{"formula": "CuAgGa₄As₂Te₄", "sg": "#21", "xc": "rSCAN", "remark": "doubtful: it includes the strain energy of another functional's geometry", "energy of mixing from CuGa2AsTe2 and AgGa2AsTe2 in the I-4m2 structure [meV/atom]": 7.219}